Crystal; Symmetry; Method; Formation enthalpy [eV/atom]
C12H9I2N3Pb; Cc; r2SCAN+rVV10; -0.10
LaCeTh2N4; P2/m; r²SCAN; -1.71
RbMgP; P4/nmm; r2SCAN+rVV10; -0.80
Ta5CrMn4; P4/mmm; r²SCAN; -0.09
CuAu2InTe4; I-42m; r2SCAN+rVV10; -0.12
Ce5PaN6; C2/m; r²SCAN; -1.75
MnFeSiO4; Pnma; r2SCAN+U; -2.37
C5H13N3O5; P2_1; r2SCAN+rVV10; -0.46
La4SbSe3; Cmmm; r2SCAN+rVV10; -2.08
RbNa2MoO4; I-42m; r2SCAN+U; -1.95
K2Cu2PdBr6; C2/m; r2SCAN+rVV10; -0.94
Li2MgCrF6; P1; r2SCAN+U; -3.20
BaMgPdSn2; I-4m2; r²SCAN; -0.62
Tl3WBr2Cl6; P-1; r2SCAN+U+rVV10; -0.95
V4AuC2As; P-6m2; r²SCAN; -0.51
Nb3Rh3Pt2; Pmmm; r²SCAN; -0.61
TlAcTa2O7; P4/mmm; r²SCAN; -3.01
K2AgTaTe4; Fddd; r2SCAN+rVV10; -0.71
potassium hexafluorovanadate(V) (KVF6); R-3; r²SCAN; -3.09
Fe4Pt5Ag; P4/mmm; r²SCAN; -0.29
SrNi5Si2; Immm; r²SCAN; -0.39
CoSb2F8; C2/m; r2SCAN+U+rVV10; -2.34
MgIrGe2; Cmcm; r²SCAN; -0.39
Cu2Mn2O7; Fdd2; r2SCAN+U; -1.07